Computed values

| formula | theory | remark | per-pore rate of crossing the membrane barrier as log₁₀(r/s⁻¹), from the free gas at 25 °C and 1 bar | per-pore permeation prefactor as log₁₀(A/s⁻¹), from the free gas at 25 °C and 1 bar | per-pore rate of crossing the membrane barrier as log₁₀(r/s⁻¹), from the free gas at 400 °C and 1 bar | per-pore permeation prefactor as log₁₀(A/s⁻¹), from the free gas at 400 °C and 1 bar |
|---|---|---|---|---|---|---|
| one N2 molecule on suspended single-layer h-BN with a tetravacancy (one N plus its three neighbors) whose 6 edge atoms are substituted with O | transition-state theory on r²SCAN+rVV10 | not checked against measurements; rough, by a factor of ten or more; no tunnelling | -8.3 | 3.9 | -0.9 | 4.5 |